Simulation summary

Task: estimate the r²SCAN+D3(BJ) result for a Cl-for-Te substitution (ClTe) (site 2 of 2) in In4Te2SeS (R3m) (1 in 8).
Answer: a 4.127 angstrom, cell length c 51.20 angstrom, average nearest-neighbor distance at the 3-coordinate dopant site 2.738 angstrom and volumetric strain based on volume per atom -0.752 %

Q: What does GGA-PBEsol give for the (11-20) surface of Ru3Ni (P-6m2) (8.0 Å film)?
A: The E_vac − EF is 4.56 eV.

Task: estimate the GGA-PBEsol result for the (11-20) face of rhombohedral CeBaO3 (12.5 Å film).
Answer: ionization potential 5.00 eV

Task: estimate the HSE06 result for a Se-for-As substitution (SeAs) (site 3 of 3) in Al2In2As3Sb (Pmm2) (1 in 12).
Answer: theoretical largest energy gap near the Fermi level 0.764 eV and theoretical electronic gap between occupied and empty levels 0.000 eV

Q: What does r²SCAN give for VSc3O6 (R-3)?
A: The heat of formation is -3.56 eV per atom.

Q: What does r²SCAN+rVV10 give for the (110) face of NiRuY2 (Fm-3m) (4.7 Å film)?
A: The surface formation energy is 1.47 J/m².

Task: estimate the r²SCAN+rVV10 result for a two-dimensional structure of SnAsTe3 (R3m) (2 layers).
Answer: N(E) within ~0.2 eV of EF 0.441 states/eV per atom

Task: estimate the r²SCAN result for HgCd5O6 (C2/m).
Answer: closest atom–atom distance 2.299 angstrom

Q: What does PET-MAD-S 1.6+D3(BJ) (machine-learned potential) give for Ac2S2Te (P-3m1)?
A: The volume per atom is 32.3 Å^3/atom.

Q: What does GGA-PBEsol give for an Y-for-Sc substitution (YSc) in Ni4PdSc (F-43m) (1 in 4)?
A: The N(E) within ~0.4 eV of EF is 1.313 states/eV per atom.

Task: estimate the GGA-PBEsol result for neutral antisite Mn on the Ga sublattice (MnGa) in GaMn3Hf2 (R-3m) (24-atom cell) (remark: doubtful).
Answer: net spin magnetic moment per cell 1.022 μ_B

Q: What does GGA-PBEsol give for the (100) surface of NpPd2Ge2 (I4/mmm) (4.1 Å film)?
A: The N(E) within ~0.2 eV of EF is 1.650 states/eV per atom and the spin polarization near the Fermi level is 60.65 %.

Q: What does r²SCAN give for the (100) face of Ir8Hf (I4/mmm) (8.2 Å film)?
A: The mean nearest-neighbor separation is 2.638 angstrom, the z_max − z_min of the slab's atomic positions is 6.711 angstrom and the closest atom–atom distance is 2.563 angstrom.

Task: estimate the GGA-PBEsol result for GaIn5As2Sb4 (C2) (remark: without LO-TO splitting).
Answer: highest-frequency Γ mode without LO–TO splitting 214 1/cm

Task: estimate the HISS result for the (001) face of Sn2IrEu (Cmcm) (11.2 Å film).
Answer: theoretical band gap 0.00 eV

Task: estimate the HSE06 result for a Si-for-P substitution (SiP) (site 2 of 6) in Mo3WP6As2 (Cm) (1 in 18).
Answer: N(E) within ~0.4 eV of EF 0.154 states/eV per atom

Task: estimate the HSE06 result for the (100) face of Ga2Au2Y (P4/nmm) (4.3 Å film).
Answer: theoretical band gap 0.00 eV

Q: What does r²SCAN give for a P-for-Sn substitution (PSn) in cubic SnBaO3 (1 in 8) (remark: doubtful)?
A: The net spin magnetic moment per cell is 0.408 μ_B and the largest on-site spin moment is 0.108 μ_B.

Q: What does vdW-DF-C09 give for the (10-10) face of PdMnS2 (R-3m) (3.6 Å film)?
A: The N(E) within ~0.2 eV of EF is 0.627 states/eV per atom, the spin polarization near the Fermi level is 30.70 % and the largest on-site spin moment is 2.345 μ_B.

Task: estimate the GGA-PBEsol result for IrNiCu4 (P4/mmm).
Answer: N(E) within ~0.2 eV of EF 0.792 states/eV per atom, shear modulus (VRH average) 70.54 GPa, Hill-averaged Young's modulus 189.9 GPa, c11 301.5 GPa, c12 156.9 GPa and c13 183.8 GPa

Q: What does BLYP give for spinel ZnGa2O4 (Fd-3m) (remark: doubtful: it includes the strain energy of another functional's geometry)?
A: The heat of formation is -1.86 eV per atom.

Task: estimate the HSE06 result for a (101) film of Sc3CuAl2 (about 12 Å thick ({310} on the underlying cubic axes), with Ga for the outermost Al).
Answer: theoretical band gap 0.00 eV

Task: estimate the EAM (force field) result for Co2Pt3Ni4 (C2/m).
Answer: volume per atom 11.9 Å^3/atom

Q: What does r²SCAN give for Mg4Ca4SiGe3 (I4mm)?
A: The ΔE_mix vs. P4/nmm CaMgGe and P4/nmm CaMgSi is -0.031 meV/atom.